First-principles data

DFT (r2SCAN) run on amorphous In-Ga-Zn oxide (In:Ga:Zn = 2:1:3), Ga atom (bonded to 4 O; to 5 O without the defect; 3.83 Å from the defect) at interstitial H (charge -1; as a hydroxyl; nearest metals Zn at 2.5 Å, Zn at 2.5 Å, Zn at 2.6 Å, In at 2.7 Å and In at 2.7 Å) (remark: not checked against measurements; a learned potential made the glass; metals trap two of the electrons, and in HSE06 such forms are almost never as stable as charge +1; includes a lasting rearrangement of the glass; without the cell's charged background, about 0.2 eV higher per unit of positive charge; with the core hole its sign may differ) finished: initial-state Ga 1s binding-energy shift (relative to its element's mean in the defect-free film) = -0.14 eV, initial-state Ga 1s binding-energy shift (relative to the same atom without the defect) = -0.05 eV
rev-vdW-DF2 run on H-passivated Ge(100)-2×1 surface made up of H–Ge–Ge–H dimers, band of the Ge-H stretch of GeH bonded to three Ge (2 modes per cell) at the reacting site before the step Ge-H* + HfCl4 → Ge-HfCl3* + HCl, cell area 1.3 nm² finished: mean length of the stretching bonds = 1.556 Å
RPBE run on lone ruthenium atom adsorbed on the (10-11) plane of its own hcp crystal (Ru), in a larger cell of 144 sites, ideal cut, lowest-energy termination (remark: not checked against measurements) finished: formation energy (against the bulk) = 0.75 eV
PBE0-D3(BJ)//ωB97X-D3(BJ) run on gas-phase dissociative electron attachment e⁻ + SiH3(OPh) → SiH2(OPh)⁻ + H (remark: not checked against measurements) finished: thermochemical threshold energy at 0 K = 2.09 eV
PBE0-D3(BJ)//ωB97X-D3(BJ) run on gas-phase proton-transfer reaction Al(CH3)2Cl + HI → Al(CH3)ClI + CH4 finished: reaction enthalpy at 298 K = -145.8 kJ/mol
ωB97M-V//ωB97X-D3(BJ) run on the gas-phase dissociation SnH2(thf)⁺ (in loosely held pieces) → SnH2⁺ (as loosely held pieces) + THF, thf: tetrahydrofuran (remark: not checked against measurements) finished: dissociation energy at 0 K = 1.74 eV
DFT (r2SCAN) run on sapphire (alumina), point defect Pd_{Al}, lowest-energy configuration for each charge state (remark: not checked against measurements) finished: relaxation volume (charge +1, Fermi level at the valence band top) = 5.8 Å³, relaxation volume (charge +1, Fermi level at the conduction band bottom) = 13.7 Å³, slope of the formation energy with tensile biaxial strain in the (001) plane (charge +1, Fermi level at the valence band top) = -67 meV/%, slope of the formation energy with tensile strain under uniaxial stress along [100] (charge +1, Fermi level at the valence band top) = -24 meV/%
hybrid DFT (HSE06) run on zinc-blende gallium phosphide (F-43m), point defect H_{P}, using elemental reference phases for the atomic chemical potentials (remark: not checked against measurements) finished: formation energy with Fermi level in mid gap = 3.48 eV, most stable charge with Fermi level in mid gap = 0.00 e, formation energy with Fermi level at valence band top (charge +2) = 1.90 eV, formation energy with Fermi level at valence band top (charge 0) = 3.48 eV, formation energy with Fermi level at valence band top (charge -1) = 5.06 eV, formation energy with Fermi level at valence band top (charge -2) = 6.80 eV
PBEsol (partly with r2SCAN force constants) + T-matrix and Boltzmann transport run on 4H-SiC (P63mc), In on C's site, 4H polytype, hexagonal (h) C site, charge +1, 2 unpaired electrons, no free-carrier scattering, 1e20 defects/cm³ (remark: the same calculation in r2SCAN missed its lab check on dopants that give free carriers; the defect's scattering is probably a little low; leaves out scattering by the defect's spin or reorientation; from a small supercell, whose images affect the defect strongly; sensitive to a small gap between the defect's levels) finished: mean phonon-defect scattering rate (2 THz) = 6.1 ns⁻¹, mean phonon-defect scattering rate (3 THz) = 560 ns⁻¹, mean phonon-defect scattering rate (4 THz) = 66 ns⁻¹, mean phonon-defect scattering rate (6 THz) = 150 ns⁻¹, mean phonon-defect scattering rate (8 THz) = 190 ns⁻¹, mean phonon-defect scattering rate (12 THz) = 160 ns⁻¹
LAK on r2SCAN geometries run on amorphous indium gallium zinc oxide with an atomic ratio of In:Ga:Zn = 1:1:2, Zn atom (neighbours O at 1.95, 1.98 and 2.11 Å; nearest metal Zn at 2.73 Å; 2.84 Å from the defect) with the most spin in its sphere at an O vacancy holding one H (charge 0; as H on metal; the missing O was bonded to 1 Ga and 2 Zn; nearest metals Ga at 1.8 Å, Zn at 2.1 Å, Zn at 2.7 Å, Zn at 2.8 Å and Zn at 3.7 Å) (remark: a learned potential made the glass; it may ionize in a larger cell; this form is never the stable one in HSE06) finished: net s spin on the atom (in its PAW sphere) = 0.100 electrons, net p spin on the atom (in its PAW sphere) = 0.057 electrons, net d spin on the atom (in its PAW sphere) = -0.004 electrons
r2SCAN-D4//ωB97X-D3(BJ) run on reaction Sn(NH2)4(g) + e⁻ → Sn(NH2)3⁺(g) + NH2⁻(g) + e⁻ (remark: not checked against measurements; a structure keeps a stray imaginary mode) finished: thermochemical threshold energy at 0 K = 9.04 eV
r2SCAN on r2SCAN+rVV10 geometries run on a free-standing (011) film of 8 cation layers cut from polar orthorhombic (Pca21) HfO2, polar axis c, with 3 H2O taken up on each face and 1 × (H⁺ taken off on the positive face and H⁺ added on the negative face) per 37 Å² cell (remark: not checked against measurements; some molecules are loosely bound and turn easily; sensitive to the arrangement of H) finished: vacuum level at the polarization's positive face minus that at its negative face = -0.08 eV
PBEsol on rescaled r2SCAN geometries run on Mo (molybdenum) (Im-3m), free-standing 1.12 nm thick (110) film, 5 ML thick finished: density of states at the Fermi level = 0.733 states/(eV atom)
HSE06 ΔSCF on r2SCAN+rVV10 geometries run on amorphous InGaZnO4 with 6.9 OH groups/nm², surface In atom (bonded to 4 O, and to Cl of the adsorbate; 1.3 Å below the adsorbate-free surface's top heavy atom) beside intact adsorbed TiCl4, adsorbed at an areal density of 0.86/nm² (remark: its lab check passed, but had no case like this; one small patch, and a learned potential made the glass; the surface is metastable, as it has a lower form; its calibration, in a metal, may not carry over; a bond of the surface opens) finished: core-level In 3d5/2 binding energy (from the vacuum level of the adsorbate-free surface, calibrated to one measured line) = 449.82 eV
B2GP-PLYP-D3(BJ)//ωB97X-D3(BJ) run on gas-phase ion-pair formation e⁻ + CuMe → Cu⁺ + CH3⁻ + e⁻ (remark: not checked against measurements) finished: thermochemical threshold energy at 0 K = 10.26 eV
rev-vdW-DF2 run on surface reaction CH3CNHCH2* → CH3CNCH2* + H* on the Ni-terminated δ-Ni2Si(100) surface (axes b < a < c) finished: N-H distance in the transition state (breaking bond) = 1.39 Å, magnitude of the transition state's imaginary frequency (rigid slab) = 1274 cm-1, net Bader charge on the adsorbate in the transition state = -0.21 e, zero-point correction to the forward barrier = -0.22 eV
binary-encounter-Bethe (BEB) theory on Hartree-Fock orbitals with an ωB97M-V threshold run on gaseous TeMe(vinyl), name: methyl(vinyl)tellurium (remark: not checked against measurements) finished: electron-impact ionization rate coefficient (Maxwellian electrons, kT = 2 eV) = 9.7e-16 m³/s, electron-impact ionization rate coefficient (Maxwellian electrons, kT = 3 eV) = 5.4e-15 m³/s, electron-impact ionization rate coefficient (Maxwellian electrons, kT = 5 eV) = 2.6e-14 m³/s, electron-impact ionization rate coefficient (Maxwellian electrons, kT = 10 eV) = 1.1e-13 m³/s
CCSD(T)//PBE0-D3(BJ) run on gas-phase reaction Ga(SiMe3)Cl2 → GaCl2 + SiMe3 (remark: not checked against measurements) finished: bond dissociation enthalpy at 298 K = 310.0 kJ/mol
LAK on r2SCAN geometries run on amorphous indium gallium zinc oxide with an atomic ratio of In:Ga:Zn = 2:3:1, O atom (bonded to 3 In and 1 Zn at 2.13 to 2.22 Å), defect-free, melt-quenched sample 1 (remark: such values missed their lab check; a learned potential made the glass) finished: quadrupole coupling C_Q of ¹⁷O = 2.32 MHz
r2SCAN+rVV10 run on BiSbTe3 (P2/m), point defect Hf_{Bi}, ordered alloy finished: Bader charge of the Hf atom (defect charge +1) = 1.83 e
HSE06+rVV10 on r2SCAN+rVV10 geometries run on one Au atom on free-standing monolayer 1H-MoS2 with O substituting both S atoms of one column (remark: the same calculation in r2SCAN+rVV10 missed its lab check; a site away from the opening is lower) finished: binding energy (at its deepest site, against the free atom, positive if bound) = 0.74 eV, energy relative to an adatom on the pristine sheet (at its deepest site) = 0.06 eV
LAK + Boltzmann transport with a constant mean free path run on ZrCo3B2 (P6/mmm), DFT-r2SCAN optimised crystal structure (remark: the same calculation in r2SCAN missed its lab check; the lattice has imaginary phonons at 295 K in one or more functionals; the mean Hall coefficient's sign depends on the scattering that is assumed; so anisotropic that a polycrystal's value can lie far from the mean) finished: ordinary weak-field Hall coefficient at 295 K (negative if electron-like) (field along a) = 0.036 ×10⁻¹⁰ m³/C, ordinary weak-field Hall coefficient at 295 K (negative if electron-like) (field along c) = 1.24 ×10⁻¹⁰ m³/C, ordinary weak-field Hall coefficient at 295 K (negative if electron-like) (averaged over directions) = 0.437 ×10⁻¹⁰ m³/C
LAK on r2SCAN geometries run on amorphous indium gallium zinc oxide with an atomic ratio of In:Ga:Zn = 3:1:2, O atom (of a hydroxyl; neighbours Zn at 2.02 Å (which has 4 O), In at 2.13 Å (5 O), In at 2.38 Å (5 O); H at 0.970 Å; 0.97 Å from the defect) at interstitial H (charge +1; as a hydroxyl; nearest metals Zn at 2.5 Å, In at 2.5 Å, Zn at 2.7 Å, In at 2.8 Å and Ga at 3.5 Å) (remark: such values missed their lab check; a learned potential made the glass; includes a lasting rearrangement of the glass) finished: quadrupole coupling C_Q of ¹⁷O = -6.35 MHz, field-gradient asymmetry η = 0.52
DFT (r2SCAN) run on non-crystalline In-Ga oxide of metal composition In:Ga = 3:1, O atom (bonded to 2 In and 1 Ga; 3.99 Å from the defect) at an O vacancy (charge +2; the missing O was bonded to 3 In; nearest metals In at 2.3 Å, In at 2.5 Å, In at 2.6 Å, In at 2.6 Å and Ga at 3.5 Å) (remark: such values missed their lab check; a learned potential made the glass) finished: quadrupole coupling C_Q of ¹⁷O = 5.58 MHz, field-gradient asymmetry η = 0.28